DFT results

With DFT-HSE06, we obtain for C_Si + H near the SiO2/Si(001) interface (Si side of interface 1, d = 3.8 Å) (remark: one site in one model; not checked against measurements) a binding energy (positive if bound) relative to interstitial H 7.1 Å into the Si (Fermi level at the VBM of Si) of 0.52 eV, a binding energy (positive if bound) relative to interstitial H 7.1 Å into the Si (Fermi level at mid-gap of Si) of 1.08 eV and a binding energy (positive if bound) relative to interstitial H 7.1 Å into the Si (Fermi level at the CBM of Si) of 1.09 eV.